First-principles data

When tetrakis(dimethylamido)hafnium adsorbed on a full inhibitor layer of 2,2,6,6-tetramethyl-3,5-heptanedione (enol) (bound by Hthd + NH2* → C11H19O2* + NH3; 1.7 per nm²), less one molecule per cell, on amorphous Si3N4 with 4.3 NH2 and 4.3 NH per nm² (1.16 nm² cell, gas at 10 Pa) is calculated with transition-state theory on ωB97M-V//r²SCAN+rVV10 (remark: not checked against measurements; one patch of a glass that a learned potential made; the reference layer relaxed to a lower form; the slab has a lower form; with estimated vibrations), the log10 of the fractional coverage of physisorbed or chemisorbed intact molecules in equilibrium with the gas at 250 °C, not counting reactions is -4.8.

We ran transition-state theory on optB88-vdW//r²SCAN+rVV10 on Mo(CO)6 adsorbed on a full inhibitor layer of benzotriazole (bound by benzotriazole + OH* → C6H4N3* + H2O; 2.1 per nm²), less one molecule per cell, on a-SiO2 slab with 4.1 surface OH per nm² (1.45 nm² cell, gas at 10 Pa) (remark: not checked against measurements; one patch of a glass that a learned potential made; the reference layer relaxed to a lower form; the slab has a lower form; with estimated vibrations) and found that its log10 of the fractional coverage of physisorbed or chemisorbed intact molecules in equilibrium with the gas at 250 °C, not counting reactions is -5.9.

When triethylaluminium adsorbed on a full inhibitor layer of (dimethylamino)trimethylsilane (bound by SiMe3(NMe2) → SiC5H14N* + ½ H2; 2.0 per nm²), less one molecule per cell, on clean (110) surface of tungsten (1.48 nm² cell, gas at 10 Pa) is calculated with transition-state theory on r²SCAN+rVV10 (remark: not checked against measurements; with estimated vibrations), the log10 of the fractional coverage of physisorbed or chemisorbed intact molecules in equilibrium with the gas at 250 °C, not counting reactions is 0.0.

We ran transition-state theory on r²SCAN+rVV10 on bis(2,4-dimethylpentadienyl)ruthenium adsorbed on a full inhibitor layer of (dimethylamino)trimethylsilane (bound by SiMe3(NMe2) → SiC5H14N* + ½ H2; 1.9 per nm²) on clean (0001) surface of ruthenium (1.57 nm² cell, gas at 10 Pa) (remark: not checked against measurements; with estimated vibrations) and found that its log10 of the fractional coverage of physisorbed or chemisorbed intact molecules in equilibrium with the gas at 250 °C, not counting reactions is -12.7.

When tricarbonyl(trimethylenemethane)ruthenium adsorbed on a-Al2O3 (F coverage: 7.2 nm⁻²) (1.11 nm² cell, gas at 10 Pa) is calculated with transition-state theory on ωB97M-V//r²SCAN+rVV10 (remark: not checked against measurements; one patch of a glass that a learned potential made; the slab has a lower form), the log10 of the fractional coverage of physisorbed or chemisorbed intact molecules in equilibrium with the gas at 250 °C, not counting reactions is -4.6.

When tetrakis(ethylmethylamido)hafnium adsorbed on a full inhibitor layer of pyridine (bound by pyridine → C5H4N* + ½ H2; 4.7 per nm²) on clean (111) surface of copper (1.48 nm² cell, gas at 10 Pa) is calculated with transition-state theory on rev-vdW-DF2//r²SCAN+rVV10 (remark: not checked against measurements; with estimated vibrations), the log10 of the fractional coverage of physisorbed or chemisorbed intact molecules in equilibrium with the gas at 250 °C, not counting reactions is -11.3.

When MoOF4 adsorbed on amorphous HfO2 with 6.7 OH per nm² (1.19 nm² cell, gas at 10 Pa) is calculated with transition-state theory on r²SCAN+rVV10 (remark: not checked against measurements; includes a rearrangement of the surface; one patch of a glass that a learned potential made; the adsorbed molecule has a nearly broken bond), the log10 of the fractional coverage of physisorbed or chemisorbed intact molecules in equilibrium with the gas at 250 °C, not counting reactions is 0.0.

When tetrakis(dimethylamido)molybdenum adsorbed on a full inhibitor layer of butanethiol (bound by BuSH → C4H9S* + ½ H2; 5.6 per nm²), less one molecule per cell, on bare (100) face of TiN (1.78 nm² cell, gas at 10 Pa) is calculated with transition-state theory on rev-vdW-DF2//r²SCAN+rVV10 (remark: not checked against measurements; its electronic state is in doubt; the reference layer relaxed to a lower form; with estimated vibrations), the log10 of the fractional coverage of physisorbed or chemisorbed intact molecules in equilibrium with the gas at 250 °C, not counting reactions is -9.2.

When tricarbonyl(trimethylenemethane)ruthenium adsorbed on a full inhibitor layer of (dimethylamino)trimethylsilane (bound by SiMe3(NMe2) + H* → SiC3H9* + C2H7N; 2.7 per nm²), less one molecule per cell, on OH-terminated a-WO3 (4.1 OH/nm²) as a model for tungsten native oxide (1.46 nm² cell, gas at 10 Pa) is calculated with transition-state theory on r²SCAN+rVV10 (remark: not checked against measurements; one patch of a glass that a learned potential made; with estimated vibrations), the log10 of the fractional coverage of physisorbed or chemisorbed intact molecules in equilibrium with the gas at 250 °C, not counting reactions is -7.3.